First-principles data

GaZn2Sr4Si5 (P-6m2, no. 187)
functional: DFT (r2SCAN)
DOS at the Fermi level: 0.33 per eV per atom

CrCoLa2O6 (R-3, no. 148)
functional: r²SCAN+U
hole effective mass in the ab plane: 4.9 m_e
hole effective mass along [001]: 3.0 m_e

Cu2LaSrSb2 (P-3m1, no. 164)
functional: r²SCAN+rVV10
remark: metallic, and in good metals electrons carry most of the heat
Wiedemann–Franz estimate of the electron thermal conductivity in r2SCAN at 300 K: 8.2 W m⁻¹ K⁻¹
B/G: 1.60
longitudinal sound velocity vL: 4.30 km/s
transverse wave speed cT: 2.51 km/s
average sound velocity: 2.78 km/s
TD: 283 K
κph,min: 0.60 W m⁻¹ K⁻¹

Fe5Si (Cmmm, no. 65)
functional: DFT (r2SCAN)
volume per atom: 12 Å^3/atom